According to r2SCAN ΔSCF on r2SCAN+rVV10 geometries, a surface Mg atom (bonded to 5 O, and to O of the adsorbate; 0.1 Å above the adsorbate-free surface's top heavy atom; one of 2 alike) beside reacted acetylacetone (enol) (split into C5H7O2 (on Mg) and H (on O)) on pristine MgO(100) (coverage 0.71 × 10¹⁴ cm⁻²) (remark: its calibration, in a metal, may not carry over; other products may be lower) has an E_B(Mg 2p3/2) (adsorbate-free surface E_vac = 0, calibrated to one experimental line) of 53.67 eV.